DFT results

| Compound | Space group | System | Method | Remark | Result |
|---|---|---|---|---|---|
| rhombohedral CuGeAsS | No. 160 | (11-20) surface, 9.6 Å film | HSE12s | - | calculated band gap 0.87 eV |
| tetragonal Y4FeZn3 | No. 123 | substitutional Ga on the Zn site (Ga_Zn) (14-fold site), 1 in 12 | GGA-PBEsol | doubtful | net spin moment of the cell 3.638 μB |
| rhombohedral GaAl3As2Sb2 | No. 160 | neutral Ga-on-Sb antisite defect (Ga_Sb) (next to 3 Al and 1 Ga), 32-atom cell | HSE | - | calculated gap between filled and empty levels 0.000 eV |
| rhombohedral BaAu2In | No. 166 | substitutional Sr on the Ba site (Sr_Ba), 1 in 8 | r²SCAN | - | lattice constant a 4.787 Å; lattice constant c 16.67 Å; mean distance from the doped site to its 14 nearest neighbours 3.632 Å; change in volume per atom -1.008 % |
| trigonal Pt2In3 | No. 164 | substitutional Sn on the In site (Sn_In) (11-fold site), 1 in 18 | GGA-PBEsol | - | density of states within about 0.4 eV of the Fermi level 0.267 states/eV per atom |
| orthorhombic LiB6C | No. 38 | neutral missing B atom (V_B) (site 3 of 5), 64-atom cell, from the pure elements | PET-OMat-S+D3(BJ) (machine-learned potential) | - | formation energy 4.51 eV |
| WC-type MoC | - | substitutional Al on the Mo site (Al_Mo), 1 in 18 | HSE | - | density of states within about 0.4 eV of the Fermi level 0.222 states/eV per atom |
| Mg3Sc2Ru | P4/mmm | Ca substituting for Mg (next to 12 Mg), 1 in 27 | r²SCAN | - | substitution energy 0.25 eV |
| tetragonal Pt4Ag | No. 87 | - | GGA-PBEsol | - | formation energy 0.04 eV per atom |
| cubic SrLaCoH6 | No. 216 | (110) surface, 10.3 Å film | PBEsol+SOC | - | surface energy 0.85 J/m² |
| Sr2Pt3ZnGe4 | C222 | - | optB88-vdW | - | density of states within about 0.4 eV of the Fermi level 0.425 states/eV per atom |
| monoclinic ZrSnO4 | No. 15 | - | HSE | - | formation energy -2.57 eV per atom |